Computed values

[DFT-r2SCAN] TiVInC in P-3m1, no. 164, neutral v_{V}, simulation box of 32 atoms: mean density of states in a window of roughly ±0.4 eV centred on EF = 0.424 states/eV per atom, spin polarization around the Fermi energy = 2.11 %, net spin magnetisation per cell = 1.679 Bohr magnetons, max. atomic spin moment ms = 0.659 Bohr magnetons
[BEEF-vdW] ZrPt3Se5Te3 in P3m1, no. 156: mean density of states in a window of roughly ±0.4 eV centred on EF = 0.353 states/eV per atom
[SOGGA11] Au8CdCu5Zn2 in Cm, no. 8, long dopant–dopant distance: mean density of states in a window of roughly ±0.4 eV centred on EF = 0.289 states/eV per atom
[DFT-r2SCAN] Ba2CaPd3Bi4 in P-4m2, no. 115, neutral Pd_{Bi} (site 2 of 3), simulation box of 30 atoms: mean density of states in a window of roughly ±0.4 eV centred on EF = 0.488 states/eV per atom